Calculated properties

We ran WC on neutral lanthanum on the aluminum site (LaAl) (site 1 of 3) in tetragonal La2AgCu3Al4 (space group P-4m2) (30-atom supercell, referenced to the pure elements) (remark: doubtful: it includes the strain energy of another functional's geometry) and found that its formation energy E_f is 1.55 eV. When a (001) thin film of Ta2Rh2In (approximately 8 Å thick, indexed in the ordered unit cell, with Mo on the outermost Ta sites) is calculated with PBEsol+SOC, the calculated electronic band gap is 0.00 eV.